DFT results

We ran r2SCAN+rVV10 on the 121Sb Mössbauer spectrum of Au3Sn2Sb2 (C2/m) and found that its isomer shift (IS) at the Sb site relative to InSb is -1.64 mm/s, its quadrupolar coupling constant at the Sb nucleus is 5.60 mm/s, its V_zz(Sb) is -12.8 ×10²¹ V/m² and its EFG asymmetry (Sb) is 0.83.

When the 121Sb Mössbauer spectrum of O4 Sb1 Y1 (I41/a, No. 88) is calculated with r2SCAN, the isomer shift (IS) at the Sb site relative to InSb is 6.60 mm/s, the quadrupolar coupling constant at the Sb nucleus is -3.93 mm/s, the V_zz(Sb) is 8.97 ×10²¹ V/m² and the EFG asymmetry (Sb) is 0.00.

We ran r2SCAN on the 121Sb Mössbauer spectrum of Mg2 Ni1 Ru1 Sb2 (Ibam, No. 72) and found that its isomer shift (IS) at the Sb site relative to InSb is 1.67 mm/s, its quadrupolar coupling constant at the Sb nucleus is 6.52 mm/s, its V_zz(Sb) is -14.9 ×10²¹ V/m² and its EFG asymmetry (Sb) is 0.11.

When the 121Sb Mössbauer spectrum of As1 Ba1 Na3 Sb2 Sr2 (Amm2, No. 38) is calculated with r2SCAN+rVV10, the isomer shift (IS) at the Sb site relative to InSb is 1.42 mm/s, the quadrupolar coupling constant at the Sb nucleus is 1.46 mm/s, the V_zz(Sb) is -3.33 ×10²¹ V/m² and the EFG asymmetry (Sb) is 0.93.

When the 121Sb Mössbauer spectrum of Bi3 Sb1 Se8 Tl4 (R-3m, No. 166) is calculated with r2SCAN+rVV10, the isomer shift (IS) at the Sb site relative to InSb is -7.91 mm/s, the quadrupolar coupling constant at the Sb nucleus is 0.17 mm/s, the V_zz(Sb) is -0.38 ×10²¹ V/m² and the EFG asymmetry (Sb) is 0.00.

When the 121Sb Mössbauer spectrum of Cl12 Rb4 Sb1 Sc1 (P4/mmm, No. 123) is calculated with r2SCAN+rVV10, the isomer shift (IS) at the Sb site relative to InSb is 4.52 mm/s, the quadrupolar coupling constant at the Sb nucleus is 0.48 mm/s, the V_zz(Sb) is -1.09 ×10²¹ V/m² and the EFG asymmetry (Sb) is 0.00.

When the 121Sb Mössbauer spectrum of Co2 Fe3 O24 P6 Sb1 (P1, No. 1) is calculated with r2SCAN, the isomer shift (IS) at the Sb site relative to InSb is 9.43 mm/s, the quadrupolar coupling constant at the Sb nucleus is -0.09 mm/s, the V_zz(Sb) is 0.21 ×10²¹ V/m² and the EFG asymmetry (Sb) is 0.72.

When the 121Sb Mössbauer spectrum of Ba2NiSbN (P4/mmm) is calculated with r2SCAN+rVV10, the isomer shift (IS) at the Sb site relative to InSb is 0.15 mm/s, the quadrupolar coupling constant at the Sb nucleus is -17.10 mm/s, the V_zz(Sb) is 39.0 ×10²¹ V/m² and the EFG asymmetry (Sb) is 0.00.

When the 121Sb Mössbauer spectrum of Au1 Ca6 Sb2 (P-62m, No. 189) is calculated with r2SCAN+rVV10, the isomer shift (IS) at the Sb site relative to InSb is 1.48 mm/s, the quadrupolar coupling constant at the Sb nucleus is -0.32 mm/s, the V_zz(Sb) is 0.73 ×10²¹ V/m² and the EFG asymmetry (Sb) is 0.00.

When the 121Sb Mössbauer spectrum of CoSbS (Pbca) is calculated with r2SCAN, the isomer shift (IS) at the Sb site relative to InSb is -0.56 mm/s, the quadrupolar coupling constant at the Sb nucleus is -15.79 mm/s, the V_zz(Sb) is 36.0 ×10²¹ V/m² and the EFG asymmetry (Sb) is 0.13.

We ran r2SCAN+rVV10 on the 121Sb Mössbauer spectrum of Sb3 Te3 Y10 (P-62m, No. 189) and found that its isomer shift (IS) at the Sb site relative to InSb is 1.82 mm/s, its quadrupolar coupling constant at the Sb nucleus is -1.95 mm/s, its V_zz(Sb) is 4.45 ×10²¹ V/m² and its EFG asymmetry (Sb) is 0.36.

We ran r2SCAN on the 121Sb Mössbauer spectrum of Ag3In2SbSe6 (P-3m1) and found that its isomer shift (IS) at the Sb site relative to InSb is -7.06 mm/s, its quadrupolar coupling constant at the Sb nucleus is -1.45 mm/s, its V_zz(Sb) is 3.30 ×10²¹ V/m² and its EFG asymmetry (Sb) is 0.00.

We ran r2SCAN on the 121Sb Mössbauer spectrum of Ba2 Pd6 Sb1 Si1 (R-3m, No. 166) and found that its isomer shift (IS) at the Sb site relative to InSb is 2.67 mm/s, its quadrupolar coupling constant at the Sb nucleus is -1.96 mm/s, its V_zz(Sb) is 4.47 ×10²¹ V/m² and its EFG asymmetry (Sb) is 0.00.

When the 121Sb Mössbauer spectrum of GaGeSb (R-3m) is calculated with r2SCAN+rVV10, the isomer shift (IS) at the Sb site relative to InSb is 0.64 mm/s, the quadrupolar coupling constant at the Sb nucleus is -9.08 mm/s, the V_zz(Sb) is 20.7 ×10²¹ V/m² and the EFG asymmetry (Sb) is 0.00.

We ran r2SCAN on the 121Sb Mössbauer spectrum of Ca1 La1 O6 Sb1 Sr1 (Pc, No. 7) and found that its isomer shift (IS) at the Sb site relative to InSb is 8.20 mm/s, its quadrupolar coupling constant at the Sb nucleus is 0.77 mm/s, its V_zz(Sb) is -1.77 ×10²¹ V/m² and its EFG asymmetry (Sb) is 0.65.

We ran r2SCAN on the 121Sb Mössbauer spectrum of Au4 Sb1 (Imma, No. 74) and found that its isomer shift (IS) at the Sb site relative to InSb is -4.66 mm/s, its quadrupolar coupling constant at the Sb nucleus is 2.98 mm/s, its V_zz(Sb) is -6.79 ×10²¹ V/m² and its EFG asymmetry (Sb) is 0.23.

When the 121Sb Mössbauer spectrum of Mg2Co3Sb (R-3m) is calculated with r2SCAN, the isomer shift (IS) at the Sb site relative to InSb is 2.53 mm/s, the quadrupolar coupling constant at the Sb nucleus is 4.29 mm/s, the V_zz(Sb) is -9.78 ×10²¹ V/m² and the EFG asymmetry (Sb) is 0.00.

We ran r2SCAN+rVV10 on the 121Sb Mössbauer spectrum of Mo1 Sb1 (P4/nmm, No. 129) and found that its isomer shift (IS) at the Sb site relative to InSb is -2.28 mm/s, its quadrupolar coupling constant at the Sb nucleus is 6.44 mm/s, its V_zz(Sb) is -14.7 ×10²¹ V/m² and its EFG asymmetry (Sb) is 0.00.

When the 121Sb Mössbauer spectrum of Cu3 Nd3 Sb4 (I-43d, No. 220) is calculated with r2SCAN, the isomer shift (IS) at the Sb site relative to InSb is 1.07 mm/s, the quadrupolar coupling constant at the Sb nucleus is 7.77 mm/s, the V_zz(Sb) is -17.7 ×10²¹ V/m² and the EFG asymmetry (Sb) is 0.00.

We ran r2SCAN on the 121Sb Mössbauer spectrum of Na3 O3 Sb1 (I-43m, No. 217) and found that its isomer shift (IS) at the Sb site relative to InSb is -0.33 mm/s, its quadrupolar coupling constant at the Sb nucleus is 12.37 mm/s, its V_zz(Sb) is -28.2 ×10²¹ V/m² and its EFG asymmetry (Sb) is 0.00.

When the 121Sb Mössbauer spectrum of Ag1 S1 Sb1 Se1 (P4/mmm, No. 123) is calculated with r2SCAN, the isomer shift (IS) at the Sb site relative to InSb is -6.08 mm/s, the quadrupolar coupling constant at the Sb nucleus is 3.23 mm/s, the V_zz(Sb) is -7.37 ×10²¹ V/m² and the EFG asymmetry (Sb) is 0.00.

When the 121Sb Mössbauer spectrum of Zn2NiSbO6 (P21/m) is calculated with r2SCAN, the isomer shift (IS) at the Sb site relative to InSb is 7.62 mm/s, the quadrupolar coupling constant at the Sb nucleus is -6.90 mm/s, the V_zz(Sb) is 15.7 ×10²¹ V/m² and the EFG asymmetry (Sb) is 0.55.

We ran r2SCAN+rVV10 on the 121Sb Mössbauer spectrum of Au2 Ni1 Sb6 (P-31m, No. 162) and found that its isomer shift (IS) at the Sb site relative to InSb is -1.82 mm/s, its quadrupolar coupling constant at the Sb nucleus is 2.98 mm/s, its V_zz(Sb) is -6.79 ×10²¹ V/m² and its EFG asymmetry (Sb) is 0.64.

When the 121Sb Mössbauer spectrum of As3 Sb2 Sc6 Te1 (C2/m, No. 12) is calculated with r2SCAN, the isomer shift (IS) at the Sb site relative to InSb is 1.32 mm/s, the quadrupolar coupling constant at the Sb nucleus is 0.47 mm/s, the V_zz(Sb) is -1.08 ×10²¹ V/m² and the EFG asymmetry (Sb) is 0.29.